Calculated properties

the first transition state in the aqueous cleavage of the Si-H bond of Si-H on the dimer of a nine-atom cage cut from Si(100) and capped with H (a cluster model of silicon) by water (helped by NH3) (3 further explicit waters, etchant at 1 mol/L, associative path; at this point: Si-O forms and H transfer) was studied in B3LYP-D4/C-PCM, where its d(Si–H) for the bond to the leaving group equals 1.484 Å, its imaginary frequency (absolute value) equals 133 cm⁻¹, its length of the forming Si–O bond equals 2.258 Å and its ∠(incoming group···central atom–leaving group) equals 79 degrees.

Within B3LYP-D4/C-PCM, the transition state in the aqueous cleavage of the Si-H bond of Si(OSiH3)2(SiH3)-H (a cluster model of silicon's native oxide) by acid hydrolysis with H3O⁺ (3 further explicit waters, etchant at 1 mol/L, direct path with no adduct; at this point: Si-O forms, Si-H breaks and 3 H transfers) is found to have a d(Si–H) for the bond to the leaving group of 1.708 Å, an imaginary frequency (absolute value) of 815 cm⁻¹, a length of the forming Si–O bond of 1.912 Å and a ∠(incoming group···central atom–leaving group) of 173 degrees.

Within B3LYP-D4/C-PCM, the first transition state in the aqueous cleavage of the Si-H bond of Si(OH)-H on an edge of a ten-atom cage cut from silicon and capped with H, as on a (100) face (a cluster model of silicon) by HF with H3O⁺ (3 further explicit waters, etchant at 1 mol/L, its parts already together, associative path; at this point: Si-F forms and H transfer) is found to have a d(Si–H) for the bond to the leaving group of 1.475 Å, an imaginary frequency (absolute value) of 174 cm⁻¹, a length of the forming Si–F bond of 2.291 Å and a ∠(incoming group···central atom–leaving group) of 78 degrees.

the reactant complex of the gas-phase protolysis SiH(N(CH3)2)3 + HCOOH → Si(N(CH3)2)3(OCHO) + H2 (singlet spin state) was studied in ωB97X-D3(BJ), where its r(Si–H) of the scissile bond equals 1.49 Å, its Mayer bond index of the Si-H bond that the reaction cleaves equals 0.98, its r(H–O) of the scissile bond equals 1.01 Å, its Mayer bond index of the H-O bond that the reaction cleaves equals 0.86, its d(Si–O) for the bond formed by the reaction equals 3.57 Å and its Mayer bond order of the Si–O bond formed in the reaction equals 0.00.